DFT results

rev-vdW-DF2 gives W on Mo's site in free-standing monolayer MoSSe (Janus 2H) (remark: not checked against measurements) a neutral formation energy from bcc W and bcc Mo of 0.26 eV. harmonic transition-state theory on RPBE//rev-vdW-DF2 gives NH3(ads) → NH2(ads) + H(ads) on Mo(110) at an O precoverage of 10.7 nm⁻² (1.12 nm² of surface per periodic cell) (remark: the layer rearranges into a lower form than its reference; the layer has a lower arrangement that the search missed; the barrier may be too high, as the path starts above the reactants' lowest state) a lg(k_rev/s⁻¹) at 300 °C, site-normalised, unit coverages of 0.6. r2SCAN+rVV10//rev-vdW-DF2 predicts that CH3CCH2 on Al-terminated θ-CuAl2(001) (remark: the same calculation in rev-vdW-DF2 missed its lab check) has a ΔE_f [CH4(g)/H2(g) reference] of 2.23 eV. r2SCAN+rVV10//rev-vdW-DF2 gives Al(C2H5)2I* on Al/Sc-terminated Al3Sc(111) (remark: the same calculation in rev-vdW-DF2 missed its lab check on binding energies; an adsorbate has partly split; some starts fell apart, so it may be short-lived) an adsorption Gibbs free energy ΔG_ads(T, p) at T = 200 °C and p = 10 Pa, harmonic approximation of -0.68 eV, an adsorption Gibbs free energy ΔG_ads(T, p) at T = 300 °C and p = 10 Pa, harmonic approximation of -0.39 eV and an adsorption Gibbs free energy ΔG_ads(T, p) at T = 400 °C and p = 10 Pa, harmonic approximation of -0.11 eV. LDA on r2SCAN+rVV10 geometries predicts that a substrate-free ultrathin film of anatase-type TiO2 (parent space group I41/amd, (100) orientation, 8 cation layers) (4 adsorbed H2O per face in a 2×1 cell (72 Å²)) (remark: the same calculation in r2SCAN+rVV10 missed its lab check) has a surface energy (mean of both faces, relative to the crystal and free H2O at 0 K) of -0.25 J/m^2 and a reaction energy per H2O taken up by the bare film (negative if exothermic) of -1.299 eV. DFT-PBEsol predicts that YTe3 in Cmcm (r2SCAN structure, axes a < c < b) (remark: without dispersion, so weakly bound layers or chains may lie too far apart) has a ballistic conductance per unit area across the (111) plane of 0.412 ×10¹⁵ S/m². RPBE gives Ag ad-cluster of 5 atoms on Cu(100) (lowest-lying isomer found, unreacted with the support) (remark: the same calculation in r2SCAN+rVV10 missed its lab check; a larger cell may hold a lower, longer shape) a binding energy per atom relative to isolated adatoms (positive = bound) of 0.12 eV, a dissociation energy for loss of one atom as an isolated adatom of 0.13 eV, a ΔE per atom relative to bulk metal of 0.00 eV, a mean adsorption energy per atom relative to free atoms (positive = exothermic) of 2.02 eV and a binding energy relative to separate adsorbed clusters of 3 and 2 atoms (positive if bound) of 0.13 eV. r2SCAN+rVV10 predicts that a surface O atom (bonded to H and Si, and to Ti of the adsorbate; donating an H bond to O; 0.4 Å below the adsorbate-free surface's top heavy atom; one of 2 alike) beside intact adsorbed TiI4 on amorphous SiO2 with 4.1 OH groups/nm² (0.69 nm⁻² coverage) (remark: one small patch, and a learned potential made the glass; the surface is metastable, as it has a lower form) has a d_O-H of 0.99 angstrom, a d_O-Si of 1.62 angstrom, an O(surface)-Ti(adsorbate) bond distance of 2.26 angstrom and a H···O distance as donor D in D–H···O of 1.60 angstrom. r2SCAN+rVV10 predicts that an inhibitor layer of acetic acid (bound by AcOH → C2H3O2* + ½ H2) on bare TiN(100) (1.78 nm² cell, 0.6 molecules per nm²) has an electron work function of 2.84 eV. PBEsol on rescaled r2SCAN geometries predicts that an isolated [100] wire in vacuum, 1.02 nm in diameter, of niobium monoarsenide in I41md (modeled as a periodic Nb8As8 cell of 16 atoms) (remark: this method missed its lab check on elements' work functions; partly reconstructed from the ideal cut) has a work function Φ of 4.26 eV. PBE0-D3(BJ)//ωB97X-D3(BJ) predicts that the gas-phase reaction between SiH(CH3)3 and SiHCl yielding the insertion product CH3Si(CH3)2SiH2Cl has a ΔH_rxn at 298 K of -204.7 kJ/mol. r2SCAN + T-matrix and Boltzmann transport predicts that a titanium substitutional on boron in cubic boron monoarsenide (neutral defect with 1 unpaired electron, Ti moves off the site, effectively an interstitial with an adjacent vacancy) (remark: this method missed its lab check; leaves out scattering by the defect's spin or reorientation; rough, as it's largely extrapolated to long waves; rough, as its electronic state depends on the k-points) has a κ_lat(300 K) at a defect concentration of 1×10²¹ cm⁻³ of 29.9 W/(m K). r2SCAN ΔSCF predicts that Pb on In's site in bixbyite In2O3 in Ia-3 (charge +1, on the In site with 6 O at 2.13 to 2.23 Å, atom: In with 6 O at 2.11 to 2.26 Å, 3.4 Å from the defect) (remark: such values missed their lab check, which had only other elements) has an In 3d BE shift referenced to the same crystallographic site in the pristine host of 0.41 eV, an In 3d binding energy minus its site-averaged value in the defect-free lattice of 0.42 eV, an In 3d BE shift due to initial-state effects, relative to the same lattice site in the pristine bulk of 0.42 eV and a final-state relaxation contribution to the In 3d BE shift from the perfect-lattice value at the same site of -0.01 eV. r2SCAN + a Boltzmann size-effect model gives the Cu-Sc-Al compound Cu2ScAl in Fm-3m ((111) single crystal, in-plane transport perpendicular to [10-1], fully diffuse surface scattering (p = 0)) (remark: not checked against measurements; its bulk resistivity comes from a calculation that missed its lab check) a 295 K resistivity of a 5 nm-thick film of 30.1 μΩ·cm, a 295 K resistivity of a 10 nm-thick film of 21.7 μΩ·cm and a 295 K resistivity of a 20 nm-thick film of 17.2 μΩ·cm. a mean-field microkinetic model on rev-vdW-DF2 (worse than guessing on published processes) predicts that thermal ALD of RuAl on Al-terminated RuAl(100) from Ru(Me-amd)2(CO)2, then AlCl3, then H2 (doses: 10 Pa for 2 s then 100 Pa for 10 s then 100 Pa for 10 s, with 5 s purges, Me-amd: N,N'-dimethylacetamidinate) (remark: this model missed its lab check; depends on steps whose barriers are unknown; growth from the precursor alone may be false; the precursor already loosens a ligand as it lands; the model has no sink for the precursor's carbon, so any that stays limits growth; self-limited growth, off the film's composition, with solid C favoured) has a net growth per cycle of aluminum at a deposition temperature of 400 °C of 0.10 atoms/nm² and a net growth per cycle of ruthenium at a deposition temperature of 400 °C of 0.80 atoms/nm². DFT-r2SCAN gives interstitial H in amorphous In-Ga oxide (In:Ga = 1:2) (charge -1, as a hydroxyl whose O is bonded to Ga at 2.09 Å, In at 2.22 Å, Ga at 2.30 Å, with the next O 1.93 Å from H) (remark: a learned potential made the glass; this method's wavenumbers just missed their lab check) a harmonic O–H bond-stretching wavenumber of 3509 cm⁻¹, a r(O–H) of 0.978 angstrom and a net charge on H by Bader partitioning of 0.60 e.